Calculated properties

r2SCAN meta-GGA run on Pd3AuGa4 (R3, no. 146) finished: field gradient Vzz (Au) = 1.06 ×10²¹ V/m², field gradient's asymmetry (Au) = 0.00
r2SCAN meta-GGA run on Sr2ZnFeO6 (Fm-3m) finished: Curie temperature = 104 K, mean field temperature = 111 K, Curie Weiss temperature = 111 K, magnon bandwidth = 17 meV
r2SCAN with HSE06 band edges run on Hf3TiO8 (I-42m, no. 121), Nb at the Hf position, site 4d at 0 0.5 0.25 (remark: further charges may be stable) finished: zero phonon line (hole capture at charge 0) = 4.06 eV
r2SCAN meta-GGA run on CaPdPt2 (R-3m, no. 166) finished: field gradient Vzz (Pt) = -19.3 ×10²¹ V/m², field gradient's asymmetry (Pt) = 0.64
r2SCAN with HSE06 band edges run on norsethite barium magnesium carbonate (R-3c, no. 167), vanadium at the Mg position, in the growth that favours it most finished: formation energy with Fermi level at valence band top (charge +3) = -4.17 eV, formation energy with Fermi level at valence band top (charge +2) = -3.93 eV, formation energy with Fermi level at valence band top (charge +1) = -2.44 eV, formation energy with Fermi level at valence band top (charge 0) = 0.89 eV, formation energy with Fermi level at valence band top (charge -1) = 6.47 eV, formation energy with Fermi level at valence band top (charge -2) = 12.36 eV
r2SCAN meta-GGA run on Mn2CoPt9 (P4/mmm) finished: states at the Fermi level per eV per atom of its element (Mn 3d) = 0.20, states at the Fermi level per eV per atom of its element (Co 3d) = 0.61, states at the Fermi level per eV per atom of its element (Pt 5d) = 0.80
r2SCAN meta-GGA run on LiLa2Ir4Ge3 (P-4m2, no. 115) finished: field gradient's asymmetry (La) = 0.25
r2SCAN+rVV10 run on Rb4HgBr6 (R-3c) finished: field gradient Vzz (Hg) = -0.121 ×10²¹ V/m², field gradient's asymmetry (Hg) = 0.00, quadrupole coupling size (Hg) = 1.13 MHz, highest NQR line (Hg) = 0.566 MHz
r2SCAN meta-GGA run on Pd5AuIn2 (Pbam, no. 55), 197Au Mössbauer effect finished: quadrupole splitting (Au) = -1.34 mm/s, field gradient Vzz (Au) = -12.5 ×10²¹ V/m², field gradient's asymmetry (Au) = 0.18
r2SCAN meta-GGA run on Cu2CdSiS4 (I-42m, no. 121) finished: hole polaron mass = 1.2 m_e
r2SCAN+U run on VOF (vanadium(III) oxyfluoride) (Pnma, no. 62) finished: spin wave stiffness = 11 meV Å², exchange stiffness = 0.28 pJ/m
r2SCAN meta-GGA run on BaScOsO6 (P312, no. 149) finished: field gradient Vzz (Os) = -31.4 ×10²¹ V/m², field gradient's asymmetry (Os) = 0.00, quadrupole coupling size (Os) = 652 MHz, highest NQR line (Os) = 326 MHz